DFT results

Ni3Al (P63/mmc), neutral aluminum vacancy, calculated in a cell of 24 atoms; HSE12; electronic DOS in a window of about ±0.4 eV centered on the Fermi energy: 0.235 states/eV per atom; spin polarisation near the Fermi level: -0.48 %; total spin moment ms of the cell: 12.72 μB; largest local spin magnetic moment μ_spin: 0.915 μB
Sc6GeAs2Te3 (P-1), neutral Sc vacancy (next to 3 As and 3 Te), 36-atom cell; r²SCAN; electronic DOS in a window of about ±0.4 eV centered on the Fermi energy: 0.288 states/eV per atom